DFT results

AuSb (space group Cmcm) / r2SCAN+D4 / density of states within about 0.2 eV of the Fermi level: 0.380 states/eV per atom / mean Fermi velocity: 8.653 10⁵ m/s
In4GaSb5 (space group Imm2, no. 44) / PBEsol+D3 / calculated band gap: 0.00 eV [experiment: Ga0.2In0.8Sb (alloy, F-43m): band gap 0.23 eV (polycrystal, 300 K, electrical and optical)]